First-principles data

r2SCAN + T-matrix predicts that Al on C's site in 4H-SiC (P63mc) (4H polytype, hexagonal (h) C site, charge +3, 2 unpaired electrons, Al relaxed off the site, like an interstitial beside a vacancy) (remark: not checked against measurements; the defect's scattering is probably a little low; a charged defect's resonance can depend on the cell's size; leaves out scattering by the defect's spin or reorientation) has a lowest resonance frequency in phonon scattering from the phase shifts, including broad resonances of 5.1 THz.